With HISS, we obtain for an O vacancy with added H and F near the interface of amorphous Al2O3 on bixbyite In2O3(001) (0.0 Å into the bixbyite In2O3 from interface 1) (remark: one site in one model; shallow levels aren't counted) a stable charge across the gap of bixbyite In2O3 of 2 e.